Calculated properties

crystal; symmetry; method; energy relative to the composition-weighted average of TaTe4I and TaTe4Cl in their P-1 forms [meV/atom]
Ta2Te8ICl; P1; rev-vdW-DF2; 4.934